Calculated properties

r2SCAN+rVV10 run on mercury bromide (HgBr) (P-3m1, No. 164) finished: lightest principal electron mass = 0.17 m₀, heaviest principal electron mass = 0.27 m₀, conduction-band density of states effective mass = 0.22 m₀, energy of the next band above the CBM at the same k-point, relative to the CBM = 3.56 eV, minimum energy separation to the next conduction band for states near the CBM = 3.43 eV, hole effective mass in the lightest direction = 0.36 m₀
DFT (PBE) run on CuAsTe2 (P63mc, No. 186) finished: lightest principal electron mass = 0.07 m₀, heaviest principal electron mass = 0.22 m₀, conduction-band density of states effective mass = 0.37 m₀, energy of the next band above the CBM at the same k-point, relative to the CBM = 0.99 eV, minimum energy separation to the next conduction band for states near the CBM = 0.72 eV, hole effective mass in the lightest direction = 0.56 m₀
DFT (r2SCAN) run on alpha-GaO(OH) (Pnma) finished: lightest principal electron mass = 0.32 m₀, heaviest principal electron mass = 0.38 m₀, conduction-band density of states effective mass = 0.34 m₀, energy of the next band above the CBM at the same k-point, relative to the CBM = 1.56 eV, minimum energy separation to the next conduction band for states near the CBM = 1.19 eV, hole effective mass in the lightest direction = 0.67 m₀
DFT (r2SCAN) run on potassium thallium aluminum sulfide (K2TlAlS4) (I-4, No. 82) finished: lightest principal electron mass = 0.67 m₀, heaviest principal electron mass = 0.75 m₀, conduction-band density of states effective mass = 0.63 m₀, energy of the next band above the CBM at the same k-point, relative to the CBM = 2.48 eV, minimum energy separation to the next conduction band for states near the CBM = 2.37 eV, energy separation between the CBM and the opposite-spin conduction band edge = 0.00 eV
DFT (r2SCAN) run on thallium scandium indium chloride (Tl2ScInCl6) (Fm-3m, No. 225) finished: lightest principal electron mass = 1.173 m₀, heaviest principal electron mass = 1.173 m₀, conduction-band density of states effective mass = 3.459 m₀, energy of the next band above the CBM at the same k-point, relative to the CBM = 0.31 eV, hole effective mass in the lightest direction = 0.686 m₀, highest hole effective mass in any crystal direction = 0.686 m₀
DFT (r2SCAN) run on PdZr2Se2S2 (Pm) finished: lightest principal electron mass = 0.46 m₀, heaviest principal electron mass = 1.17 m₀, conduction-band density of states effective mass = 1.00 m₀, energy of the next band above the CBM at the same k-point, relative to the CBM = 0.09 eV, minimum energy separation to the next conduction band for states near the CBM = 0.03 eV, hole effective mass in the lightest direction = 0.47 m₀
DFT (PBE) run on potassium copper sulfide (KCu3S2) (C2/m, No. 12) finished: lightest principal electron mass = 0.235 m₀, heaviest principal electron mass = 0.319 m₀, conduction-band density of states effective mass = 0.257 m₀, energy of the next band above the CBM at the same k-point, relative to the CBM = 0.80 eV, hole effective mass in the lightest direction = 0.312 m₀, highest hole effective mass in any crystal direction = 8.573 m₀
DFT (PBE) run on barium yttrium indium telluride (BaYInTe3) (Imm2, No. 44) finished: lightest principal electron mass = 0.38 m₀, heaviest principal electron mass = 3.57 m₀, conduction-band density of states effective mass = 1.88 m₀, energy of the next band above the CBM at the same k-point, relative to the CBM = 0.94 eV, minimum energy separation to the next conduction band for states near the CBM = 0.56 eV, hole effective mass in the lightest direction = 0.20 m₀
DFT (r2SCAN) run on Sn2GeS4 (Cc, No. 9) finished: lightest principal electron mass = 1.22 m₀, heaviest principal electron mass = 2.67 m₀, conduction-band density of states effective mass = 2.51 m₀, energy of the next band above the CBM at the same k-point, relative to the CBM = 0.84 eV, minimum energy separation to the next conduction band for states near the CBM = 0.35 eV, hole effective mass in the lightest direction = 0.61 m₀
DFT (r2SCAN) run on CsHgScI6 (P2/m) finished: lightest principal electron mass = 0.37 m₀, heaviest principal electron mass = 1.09 m₀, conduction-band density of states effective mass = 0.67 m₀, energy of the next band above the CBM at the same k-point, relative to the CBM = 1.67 eV, minimum energy separation to the next conduction band for states near the CBM = 1.57 eV, hole effective mass in the lightest direction = 0.81 m₀
DFT (r2SCAN) run on NaAuF2 (R-3m) finished: lightest principal electron mass = 0.53 m₀, heaviest principal electron mass = 2.06 m₀, conduction-band density of states effective mass = 1.26 m₀, energy of the next band above the CBM at the same k-point, relative to the CBM = 4.12 eV, minimum energy separation to the next conduction band for states near the CBM = 3.94 eV, hole effective mass in the lightest direction = 0.64 m₀
a calculation of effective masses (r2SCAN on HSE06's structure, without spin-orbit coupling) run on Ga8P6Se2S (C2221) finished: lightest principal electron mass = 0.21 m₀, heaviest principal electron mass = 0.28 m₀, conduction-band density of states effective mass = 0.22 m₀, energy of the next band above the CBM at the same k-point, relative to the CBM = 0.15 eV, minimum energy separation to the next conduction band for states near the CBM = 0.06 eV, energy separation between the CBM and the opposite-spin conduction band edge = 0.00 eV
DFT (r2SCAN) run on sodium barium tin sulfide (Na2BaSnS4) (I-42m, No. 121) finished: lightest principal electron mass = 0.48 m₀, heaviest principal electron mass = 0.52 m₀, conduction-band density of states effective mass = 0.46 m₀, energy of the next band above the CBM at the same k-point, relative to the CBM = 0.97 eV, minimum energy separation to the next conduction band for states near the CBM = 0.91 eV, hole effective mass in the lightest direction = 1.22 m₀
r2SCAN+rVV10 run on BiSbO2I2 (P4mm, No. 99) finished: lightest principal electron mass = 0.20 m₀, heaviest principal electron mass = 21.77 m₀, conduction-band density of states effective mass = 0.78 m₀, energy of the next band above the CBM at the same k-point, relative to the CBM = 0.76 eV, minimum energy separation to the next conduction band for states near the CBM = 0.64 eV, hole effective mass in the lightest direction = 0.58 m₀
DFT (r2SCAN) run on half-Heusler YAuSn (F-43m, No. 216) finished: lightest principal electron mass = 0.39 m₀, heaviest principal electron mass = 0.39 m₀, conduction-band density of states effective mass = 1.39 m₀, energy of the next band above the CBM at the same k-point, relative to the CBM = 2.12 eV, minimum energy separation to the next conduction band for states near the CBM = 2.06 eV, hole effective mass in the lightest direction = 0.35 m₀
DFT (r2SCAN) run on ScGeTe3 (R-3, No. 148) finished: lightest principal electron mass = 0.51 m₀, conduction-band density of states effective mass = 3.30 m₀, energy of the next band above the CBM at the same k-point, relative to the CBM = 0.77 eV, minimum energy separation to the next conduction band for states near the CBM = 0.69 eV, hole effective mass in the lightest direction = 0.33 m₀, highest hole effective mass in any crystal direction = 1.64 m₀
a calculation of effective masses (r2SCAN on HSE06+D3's structure, without spin-orbit coupling) run on calcium manganese phosphide (CaMn2P2) (P-3m1, No. 164) finished: lightest principal electron mass = 0.93 m₀, heaviest principal electron mass = 1.17 m₀, conduction-band density of states effective mass = 3.44 m₀, energy of the next band above the CBM at the same k-point, relative to the CBM = 1.11 eV, minimum energy separation to the next conduction band for states near the CBM = 0.94 eV, energy separation between the CBM and the opposite-spin conduction band edge = 0.00 eV
r2SCAN+rVV10 run on strontium magnesium nickel hydride (SrMgNiH4) (P213, No. 198) finished: lightest principal electron mass = 1.28 m₀, heaviest principal electron mass = 1.28 m₀, conduction-band density of states effective mass = 6.14 m₀, energy of the next band above the CBM at the same k-point, relative to the CBM = 0.00 eV, minimum energy separation to the next conduction band for states near the CBM = 0.00 eV, energy separation between the CBM and the opposite-spin conduction band edge = 0.00 eV
DFT (PBE) run on barium copper sulfide (BaCu2S2) (I4/mmm, No. 139) finished: lightest principal electron mass = 0.218 m₀, heaviest principal electron mass = 2.72 m₀, conduction-band density of states effective mass = 0.451 m₀, energy of the next band above the CBM at the same k-point, relative to the CBM = 0.80 eV, hole effective mass in the lightest direction = 1.476 m₀, highest hole effective mass in any crystal direction = 2.738 m₀
DFT (r2SCAN) run on thallium tin sulfide (Tl2Sn2S3) (C2/c, No. 15) finished: lightest principal electron mass = 0.21 m₀, heaviest principal electron mass = 0.82 m₀, conduction-band density of states effective mass = 0.40 m₀, energy of the next band above the CBM at the same k-point, relative to the CBM = 0.40 eV, minimum energy separation to the next conduction band for states near the CBM = 0.37 eV, hole effective mass in the lightest direction = 0.42 m₀
a calculation of effective masses (r2SCAN on HSE06+D3's structure, without spin-orbit coupling) run on Sn2TeI2 (R-3m, No. 166) finished: lightest principal electron mass = 0.22 m₀, heaviest principal electron mass = 1.08 m₀, conduction-band density of states effective mass = 0.33 m₀, energy of the next band above the CBM at the same k-point, relative to the CBM = 0.38 eV, minimum energy separation to the next conduction band for states near the CBM = 0.31 eV, mean hole effective mass m_h* = 0.25 m₀
a calculation of effective masses (r2SCAN on HSE06's structure, without spin-orbit coupling) run on rubidium yttrium telluride (RbYTe2) (P63/mmc, No. 194) finished: lightest principal electron mass = 0.49 m₀, heaviest principal electron mass = 0.73 m₀, conduction-band density of states effective mass = 1.42 m₀, energy of the next band above the CBM at the same k-point, relative to the CBM = 0.32 eV, minimum energy separation to the next conduction band for states near the CBM = 0.16 eV, mean hole effective mass m_h* = 0.65 m₀
a calculation of effective masses (r2SCAN on HSE06's structure, without spin-orbit coupling) run on potassium gold sulfide (KAuS) (Cmcm, No. 63) finished: lightest principal electron mass = 0.44 m₀, heaviest principal electron mass = 1.62 m₀, conduction-band density of states effective mass = 1.45 m₀, energy of the next band above the CBM at the same k-point, relative to the CBM = 0.53 eV, minimum energy separation to the next conduction band for states near the CBM = 0.08 eV, mean hole effective mass m_h* = 1.14 m₀
DFT (r2SCAN) run on GeSb2Te4 (R3m, No. 160) finished: lightest principal electron mass = 0.15 m₀, heaviest principal electron mass = 0.94 m₀, conduction-band density of states effective mass = 1.56 m₀, energy of the next band above the CBM at the same k-point, relative to the CBM = 0.00 eV, minimum energy separation to the next conduction band for states near the CBM = 0.00 eV, hole effective mass in the lightest direction = 0.12 m₀
PBE+D3 run on SbCl3 (R3c, No. 161) finished: lightest principal electron mass = 0.81 m₀, heaviest principal electron mass = 1.06 m₀, conduction-band density of states effective mass = 4.96 m₀, energy of the next band above the CBM at the same k-point, relative to the CBM = 0.44 eV, minimum energy separation to the next conduction band for states near the CBM = 0.00 eV, hole effective mass in the lightest direction = 0.70 m₀
DFT (r2SCAN) run on tin sulfide (SnS) (P213, No. 198) finished: lightest principal electron mass = 0.59 m₀, heaviest principal electron mass = 0.59 m₀, conduction-band density of states effective mass = 2.18 m₀, energy of the next band above the CBM at the same k-point, relative to the CBM = 0.12 eV, minimum energy separation to the next conduction band for states near the CBM = 0.00 eV, hole effective mass in the lightest direction = 0.89 m₀; vs experiment: SnS (orthorhombic, Pnma): electron mass = 0.45 m_e (density-of-states), hole mass = 0.95 m_e (density-of-states)
DFT (r2SCAN) run on In2TeSe (R3m) finished: lightest principal electron mass = 0.109 m₀, heaviest principal electron mass = 0.157 m₀, conduction-band density of states effective mass = 0.131 m₀, energy of the next band above the CBM at the same k-point, relative to the CBM = 1.97 eV, hole effective mass in the lightest direction = 0.13 m₀, highest hole effective mass in any crystal direction = 1.736 m₀
DFT (r2SCAN) run on Li2Hf3ON4 (Immm, No. 71) finished: lightest principal electron mass = 0.18 m₀, heaviest principal electron mass = 1.95 m₀, conduction-band density of states effective mass = 0.56 m₀, energy of the next band above the CBM at the same k-point, relative to the CBM = 2.46 eV, minimum energy separation to the next conduction band for states near the CBM = 2.33 eV, energy separation between the CBM and the opposite-spin conduction band edge = 0.00 eV
DFT (r2SCAN) run on orthorhombic SrCeO3 (remark: or more) finished: lightest principal electron mass = 50 m₀, heaviest principal electron mass = 50 m₀
DFT (r2SCAN) run on Ga4GeS4 (I-4, No. 82) finished: lightest principal electron mass = 0.20 m₀, heaviest principal electron mass = 0.22 m₀, conduction-band density of states effective mass = 0.20 m₀, energy of the next band above the CBM at the same k-point, relative to the CBM = 2.20 eV, minimum energy separation to the next conduction band for states near the CBM = 1.97 eV, hole effective mass in the lightest direction = 1.34 m₀
r2SCAN+rVV10 run on lithium barium phosphide (Li2BaP2) (I4/mmm, No. 139) finished: lightest principal electron mass = 0.29 m₀, heaviest principal electron mass = 19.82 m₀, conduction-band density of states effective mass = 1.01 m₀, energy of the next band above the CBM at the same k-point, relative to the CBM = 2.30 eV, minimum energy separation to the next conduction band for states near the CBM = 0.61 eV, energy separation between the CBM and the opposite-spin conduction band edge = 0.00 eV
DFT (r2SCAN) run on ScInS2 (P63/mmc) finished: lightest principal electron mass = 0.48 m₀, heaviest principal electron mass = 0.72 m₀, conduction-band density of states effective mass = 0.85 m₀, energy of the next band above the CBM at the same k-point, relative to the CBM = 0.60 eV, minimum energy separation to the next conduction band for states near the CBM = 0.37 eV, hole effective mass in the lightest direction = 0.15 m₀